DFT results

| Crystal | Case | Method | Force pulling the SiI back (at 8.57 fs) [eV/Å] | Force pulling the SiI back (at 17.36 fs) [eV/Å] | Force pulling the SiI back (at 26.26 fs) [eV/Å] | Force pulling the SiI back (at 35.29 fs) [eV/Å] | Force pulling the SiI back (at 44.46 fs) [eV/Å] | Force pulling the SiI back (at 53.79 fs) [eV/Å] |
|---|---|---|---|---|---|---|---|---|
| Si(111):H (1 H per top Si) after H → I exchange at 0.9 sites/nm² | recoil ejection of SiI from the surface, kick along the outward normal to the group SiI as a whole, which has 3 Si-Si bonds to the surface and whose Si lies 2.49 Å below the highest atom, 1.15 nm² cell at 0 K, one trajectory after a recoil of 30.81 eV | r2SCAN molecular dynamics | 3.29 | 4.75 | 3.57 | 2.42 | 1.97 | 1.91 |